{"formula": "MnAgS2", "sg": "I-42d", "xc": "r2SCAN", "calculated band-gap energy [eV]": 0.00}
{"formula": "In2Cu2Ba3O5Se2", "sg": "I4/mmm", "case": "(001) surface plane", "xc": "r2SCAN", "surface energy [J m-2]": 0.73}
{"formula": "U3Hf4P8", "sg": "R-3m", "xc": "r2SCAN", "magnetization M [Bohr magnetons per atom]": 0.45}
{"formula": "Ba7CuFe8As16O44", "sg": "Pm", "xc": "HSE06", "remark": "the magnetic order is undecided", "magnetization M [Bohr magnetons per atom]": 0.01}
{"formula": "AlB3C3", "sg": "P6322", "xc": "r2SCAN, harmonic", "softest optical mode frequency at the Γ point (r2SCAN, negative for an unstable mode) [cm⁻¹]": 110, "r2SCAN wavenumber of the highest optical mode at Γ excluding the non-analytical term [cm⁻¹]": 1223, "r2SCAN frequency of the softest cell-doubling mode (imaginary shown as negative) [cm⁻¹]": 81, "r²SCAN minimum phonon frequency (negative if imaginary, otherwise set to 0) [cm⁻¹]": 0, "upper limit of the r2SCAN phonon spectrum [cm⁻¹]": 1326, "r²SCAN mean phonon frequency [cm⁻¹]": 695}
{"formula": "Ho21Ga40Sb2", "sg": "P-1", "xc": "HSE06", "formation enthalpy [eV per atom]": -0.70}
{"formula": "Ni2NaO4", "sg": "P21/m", "xc": "r2SCAN+U", "volume [Å³/atom]": 10.9}
{"formula": "Ca3MoO6", "sg": "R-3", "xc": "r2SCAN", "G [GPa]": 51, "E [GPa]": 135}